DFT results

With HSE06 ΔSCF on r2SCAN geometries, we obtain for Si on La's site next to Y on La's site in hexagonal La2O3 (space group P-3m1) (charge +1, atom: Y with 6 O at 2.23 to 2.48 Å, part of the defect) (remark: such values missed their lab check, which had only other elements) an Y 3d core-level shift with respect to Y_La in the 0 charge state of 0.15 eV.
Calculations on Y on Ca's site next to a vacancy of Ca in CaF2 (space group Fm-3m) (charge -1, atom: Y with 8 F at 2.18 to 2.32 Å, part of the defect) with HSE06 ΔSCF on r2SCAN geometries (remark: such values missed their lab check, which had only other elements) yield an Y 3d core-level shift with respect to Y_Ca in the +1 charge state of -1.10 eV.